* C$_{2}$Hf$_{3}$N$_{2}$Zr (space group R3m, #160), (11-20) face, 4.8 Å film: r2SCAN+SOC (remark: doubtful: it includes the strain energy of another functional's geometry) surface energy σ 3.5 J m-2
* Ir$_{8}$Ru (space group I4/mmm, #139), (110) face, 17.2 Å film: SevenNet-0 (machine-learned potential) surface energy σ 2.7 J m-2
* Au$_{2}$Mg$_{3}$Pt (space group P4/mmm, #123), (101) face, 6.0 Å film: BEEF-vdW (remark: doubtful: it includes the strain energy of another functional's geometry) surface energy σ 1.1 J m-2
* N$_{2}$PSnTi$_{4}$ (space group P-6m2, #187), (11-20) face, 4.7 Å film: PBEsol surface energy σ 2.0 J m-2
* Ga$_{2}$Mg$_{6}$N (space group Fm-3m, #225), (111) face, 9.9 Å film: r2SCAN+D3(BJ)+SOC (remark: doubtful: it includes the strain energy of another functional's geometry) surface energy σ 1.0 J m-2
* Hf5SnSb2 (space group I4/mcm), (101) surface, 12.5 Å film: r2SCAN surface energy σ 1.3 J m-2
* GeLa$_{2}$Rh$_{3}$ (space group P6$_{3}$/mmc, #194), (10-10) face, 4.9 Å film: HISS (remark: doubtful: it includes the strain energy of another functional's geometry) surface energy σ 1.3 J m-2
* β-diniobium carbide (space group P-31m, #162), (10-10) face, 15.6 Å film: SevenNet-0 (machine-learned potential) surface energy σ 2.4 J m-2